Calculated properties

Formula & Symmetry & Case & Method & Remark & Result \\
\hline
trigonal AgInAu$_{2}$Sn & P3m1 & under an applied pressure of 2 GPa & revPBE & - & electronic DOS in a window of about ±0.2 eV centered on the Fermi energy 0.341 states/eV per atom \\
orthorhombic PtNi$_{6}$CuAl$_{8}$ & Pmmm & - & LDA & - & first-shell Ni bond distance (max.) 2.472 Å \\
WMoO6 & P4mm & -0.8% uniaxial strain along [100] & HSEsol & doubtful: it includes the strain energy of another functional's geometry & strain energy -1.383 meV per atom \\
orthorhombic Ni$_{3}$Cu$_{3}$Sn$_{2}$ & Pmm2 & uniaxial strain ε = +1% along [001] & GGA-PBEsol & - & first-shell Ni bond distance (max.) 2.804 Å; mean transverse strain ε$_{trans}$ -0.363 % \\
Ge2HfSi2W & No. 5 & - & GGA-PBEsol & - & ΔH$_{f}$ -0.3 eV atom⁻¹ \\
rhombohedral VAlO$_{3}$ & R32 & +1.5% (0001) biaxial strain & GGA-PBEsol & doubtful: the average over energy may be far from the value at the Fermi level itself, and can even change the other way & electronic DOS in a window of about ±0.2 eV centered on the Fermi energy 0.488 states/eV per atom \\
orthorhombic Ba$_{2}$TiSnO$_{6}$ & Amm2 & uniaxial strain ε = +1.6% along [001] & PET-MAD-S 1.6 (machine-learned potential) & - & average volume per atom 14 Å³/atom \\
brownmillerite Sr2In2O5 & Ima2 & +0.8% uniaxial strain along [100] & r²SCAN & doubtful & directionally averaged hole effective mass (harmonic mean) 0.737 m₀ \\
rhombohedral ordered CdS$_{0.5}$Se$_{0.5}$ & R$\bar{3}$m & - & GGA-PBEsol & doubtful & electronic DOS in a window of about ±0.2 eV centered on the Fermi energy 0.133 states/eV per atom \\
orthorhombic ordered Nb$_{0.5}$Ta$_{2.5}$ZrSi$_{2}$ & Cmm2 & - & MACE-MPA-0 (machine-learned potential) & - & compression modulus 199 GPa \\
tetragonal MoPtSi & I4mm & - & GGA-PBEsol & - & electronic DOS in a window of about ±0.2 eV centered on the Fermi energy 0.879 states/eV per atom; average v$_{F}$ 3.865 10⁵ m/s \\
tetragonal ScAg$_{2}$ & I4/mmm & - & PW91 & - & average volume per atom 19 Å³/atom \\
GaNbO4 & P21/c & - & SevenNet-l3i5 (machine-learned potential) & - & lowest zone-center optical phonon frequency (negative if imaginary) -176.1 cm⁻¹ \\
CaCdSn2 & P4/mmm & -1.2% biaxial strain in the (001) plane & LDA & - & electronic DOS in a window of about ±0.2 eV centered on the Fermi energy 0.425 states/eV per atom \\
rhombohedral AuSbSe$_{2}$ & R3m & - & MACE-MPA-0 (machine-learned potential) & - & compression modulus 15 GPa \\
monoclinic AgCd$_{2}$InSe$_{4}$ & Cm & - & WC & - & computed energy gap 0.0 eV \\